We ran r²SCAN on Mg3Ag6Al2 [P-1] and found that its plasma frequency ω_p is 5.61 eV, its Fermi velocity v_F (rms) is 9.32 ×10⁵ m/s, its ρ·λ is 15.6 ×10⁻¹⁶ Ω m², its lowest plasma frequency ω_p is 4.93 eV, its max. plasma freq. is 6.19 eV and its product of resistivity and electron mean free path along the most favourable axis is 13.0 ×10⁻¹⁶ Ω m². When Mg2Au5Ge [Cmmm] is calculated with r²SCAN, the plasma frequency ω_p is 6.79 eV, the Fermi velocity v_F (rms) is 11.0 ×10⁵ m/s, the ρ·λ is 12.1 ×10⁻¹⁶ Ω m², the lowest plasma frequency ω_p is 6.16 eV, the max. plasma freq. is 7.16 eV and the product of resistivity and electron mean free path along the most favourable axis is 10.8 ×10⁻¹⁶ Ω m². When NiFeSe2 [P-4m2] is calculated with r2SCAN+rVV10, the plasma frequency ω_p is 1.72 eV, the Fermi velocity v_F (rms) is 1.68 ×10⁵ m/s, the ρ·λ is 31.8 ×10⁻¹⁶ Ω m², the lowest plasma frequency ω_p is 0.60 eV, the max. plasma freq. is 2.06 eV and the product of resistivity and electron mean free path along the most favourable axis is 22.5 ×10⁻¹⁶ Ω m². When Y2NiIr3P4 [P-4m2] is calculated with r²SCAN, the plasma frequency ω_p is 3.91 eV, the Fermi velocity v_F (rms) is 4.75 ×10⁵ m/s, the ρ·λ is 16.3 ×10⁻¹⁶ Ω m², the lowest plasma frequency ω_p is 2.77 eV, the max. plasma freq. is 4.37 eV and the product of resistivity and electron mean free path along the most favourable axis is 13.1 ×10⁻¹⁶ Ω m². We ran r²SCAN on orthorhombic Ce2ZrTiN5 [Cmc21] and found that its plasma frequency ω_p is 0.81 eV, its Fermi velocity v_F (rms) is 0.84 ×10⁵ m/s, its ρ·λ is 66.4 ×10⁻¹⁶ Ω m², its lowest plasma frequency ω_p is 0.10 eV, its max. plasma freq. is 1.38 eV and its product of resistivity and electron mean free path along the most favourable axis is 23.0 ×10⁻¹⁶ Ω m². We ran r²SCAN on tetragonal SrMgAu5 [I-4m2] and found that its plasma frequency ω_p is 4.80 eV, its Fermi velocity v_F (rms) is 7.39 ×10⁵ m/s, its ρ·λ is 16.7 ×10⁻¹⁶ Ω m², its lowest plasma frequency ω_p is 4.42 eV, its max. plasma freq. is 4.99 eV and its product of resistivity and electron mean free path along the most favourable axis is 16.2 ×10⁻¹⁶ Ω m². When Zr3Ir2 [P-3m1] is calculated with r²SCAN, the plasma frequency ω_p is 4.38 eV, the Fermi velocity v_F (rms) is 5.13 ×10⁵ m/s, the ρ·λ is 14.0 ×10⁻¹⁶ Ω m², the lowest plasma frequency ω_p is 4.11 eV, the max. plasma freq. is 4.89 eV and the product of resistivity and electron mean free path along the most favourable axis is 11.3 ×10⁻¹⁶ Ω m². When tetragonal LaPd4Zn8 [I4/mmm] is calculated with r²SCAN, the plasma frequency ω_p is 4.81 eV, the Fermi velocity v_F (rms) is 5.61 ×10⁵ m/s, the ρ·λ is 12.9 ×10⁻¹⁶ Ω m², the lowest plasma frequency ω_p is 3.36 eV, the max. plasma freq. is 5.39 eV and the product of resistivity and electron mean free path along the most favourable axis is 10.7 ×10⁻¹⁶ Ω m².